{"formula": "LaTiPO", "sg": "P4/nmm, tetragonal", "xc": "DFT-r2SCAN", "400–700 nm absorption cross section per volume of a sphere in water in the small-particle limit [μm²/μm³]": 7.8, "700–1350 nm absorption cross section per volume of a sphere in water in the small-particle limit [μm²/μm³]": 12}
{"formula": "SnBi2Te", "sg": "P4/nmm, tetragonal", "xc": "r2SCAN+rVV10", "400–700 nm absorption cross section per volume of a sphere in water in the small-particle limit [μm²/μm³]": 8.6, "700–1350 nm absorption cross section per volume of a sphere in water in the small-particle limit [μm²/μm³]": 2.1}
{"formula": "Cs2CrCl4", "sg": "I4/mmm, tetragonal", "xc": "r2SCAN+U+rVV10", "400–700 nm absorption cross section per volume of a sphere in water in the small-particle limit [μm²/μm³]": 0.44, "700–1350 nm absorption cross section per volume of a sphere in water in the small-particle limit [μm²/μm³]": 6.4}
{"formula": "ZrPdZn", "sg": "Immm, orthorhombic", "xc": "DFT-r2SCAN", "400–700 nm absorption cross section per volume of a sphere in water in the small-particle limit [μm²/μm³]": 14, "700–1350 nm absorption cross section per volume of a sphere in water in the small-particle limit [μm²/μm³]": 4.6}